First-principles data

TaSbV2O10 (space group P4), +1.6% biaxial strain in the (001) plane by GGA-PBEsol (remark: doubtful) -> reciprocal of the direction-averaged inverse hole effective mass 1.783 m0
2H-CuGaO2 (space group P63/mmc, #194) by LDA (remark: doubtful) -> reciprocal of the direction-averaged inverse hole effective mass 3.211 m0
tetragonal Ba2ZrTiO6 (space group P4/mmm, #123), -1% biaxial strain in the (001) plane by GGA-PBE (remark: doubtful) -> reciprocal of the direction-averaged inverse hole effective mass 1.290 m0
tetragonal CsLiZnF4 (space group P4/mmm, #123), at 4 GPa by GGA-PBE -> reciprocal of the direction-averaged inverse hole effective mass 1.542 m0
trigonal HgGe2Br6 (space group P-3m1, #164) by rVV10 (remark: doubtful) -> reciprocal of the direction-averaged inverse hole effective mass 1.363 m0
orthorhombic SrAg2ZrS4 (space group Cmm2, #35) by r²SCAN -> reciprocal of the direction-averaged inverse hole effective mass 0.803 m0, Voigt–Reuss–Hill shear modulus 25.28 GPa, Young's modulus (Voigt–Reuss–Hill average) 66.02 GPa
cubic Pb2TlTaO6 (space group Fm-3m, #225) by PW91 (remark: doubtful) -> reciprocal of the direction-averaged inverse hole effective mass 0.638 m0
GeSi2O6 (space group C222) by GGA-PBEsol (remark: doubtful) -> reciprocal of the direction-averaged inverse hole effective mass 3.036 m0